Computed values

crystal; symmetry; functional; result
PtAsS; P-6m2, #187; r2SCAN, for the best-conducting or the mean polarisation; lowest plasmon resonance energy (max-conductivity or avg. polarization) 0.94 eV
NbS2ICl; C2/m; DFT-HSE06; calculated band gap 2.07 eV
SrP₃; C2/m, #12; DFT-r2SCAN; total magnetic moment per atom 0.00 μB/atom
CdZn₃Ti₂O₈; C2, #5; DFT-r2SCAN; total magnetic moment per atom 0.00 μB/atom
barium metaniobate; C2/m, #12; DFT-r2SCAN; high-frequency dielectric constant 4.10
Li2MgH4; Fd-3m; DFT-r2SCAN; enthalpy of formation -0.34 eV per atom
In₁₀Pb₃Te₃; P4/mmm, #123; r2SCAN+rVV10; volume per atom 29.2 Å³ per atom
V6GaSi; Pm-3; DFT-r2SCAN; "maximum local magnetic moment 0.27 μ_B; volume magnetization μ0M 0.26 T; absolute value of the spin polarization at EF 41 %"
BaThAsTe; R3m, #160; r2SCAN+rVV10, from the optical spectrum; Drude plasma frequency 3.14 eV
aluminium orthovanadate; C2/m, #12; r2SCAN+rVV10; static dielectric constant κ 19.7
LiH₂SeI; Pmma, #51; DFT-r2SCAN; high-frequency dielectric constant 3.71
Cs₂RbKI₄; Pmm2, #25; r2SCAN+rVV10; enthalpy of formation -1.73 eV per atom
AgBrF; P4/mmm, #123; DFT-r2SCAN; "photon-energy span of the optically clear window above the lowest-lying plasmon mode 2.22 eV; photon-energy span of the hyperbolic band 0.00 eV; chroma √(a*² + b*²) 23; L* colour parameter 87; a* -8; b* 22"
ZrSeS; P-3m1, #164; HSE06 with spin-orbit coupling where it matters; effective mass of electrons 0.64 m0
YMg₂Ni; Cmcm, #63; DFT-r2SCAN; "photon-energy span of the hyperbolic band 0.00 eV; chroma √(a*² + b*²) 4; L* colour parameter 84; a* -1; b* -3; minimum plasma energy over polarizations 2.84 eV"
CaZnAsH; P4/nmm, #129; DFT-r2SCAN; volume per atom 16.8 Å³ per atom